DFT results

[r2SCAN+rVV10] Au₂WTe₄ [I4̄2m, tetragonal]: ρ_calc = 8.57 g/cm^3, formation energy ΔEcp relative to the most competing phases = 109 meV per atom, E_coh = 3.70 eV atom⁻¹